Calculated properties

zinc-blende gallium arsenide, Ru at an interstitial site, spin state with total moment 0 μB for defect charge +2 and 1 μB for defect charge +1
functional: HISS + one-dimensional multiphonon theory with HSE06 coupling
remark: other routes probably dominate; such values missed their lab check badly, and real capture can be far faster
σ$_{p}$(T = 300 K) for direct multiphonon capture of a hole at a defect of charge +1: 6.6e-19 cm²

hexagonal gallium nitride, Mn substituting for Ga next to a N monovacancy, net magnetization 4 μB (q = +1), 5 μB (q = 0), metastable geometry for q = +1
functional: HSE06 + one-dimensional multiphonon theory
remark: from an extrapolated curve; such values missed their lab check badly, and real capture can be far faster
σ$_{p}$(T = 300 K) for direct multiphonon capture of a hole at a defect of charge 0: 7.8e-17 cm²
σ$_{p}$(T = 150 K) for direct multiphonon capture of a hole at a defect of charge 0: 9.7e-17 cm²
σ$_{p}$(T = 450 K) for direct multiphonon capture of a hole at a defect of charge 0: 6.9e-17 cm²
hole capture coefficient C$_{p}$ at 300 K by direct multiphonon capture, initial charge state 0: 7.8e-10 cm³/s
thermal activation energy of σ$_{p}$ near 300 K, hole capture by the defect in charge state 0: -0.01 eV